O-precovered Ru(0001) (0.25 ML, hcp sites, 2×2), Xe atom (bonded to Ru of the surface) of reacted XeF2 (split into Xe (on Ru) and 2 × F (on Ru)), at a coverage of 0.99/nm²
functional: r²SCAN+rVV10
remark: other products may be lower
r(Xe_ads–Ru_surf): 2.96 Å
perpendicular height above the outermost heavy atom of the adsorbate-free substrate: 1.8 Å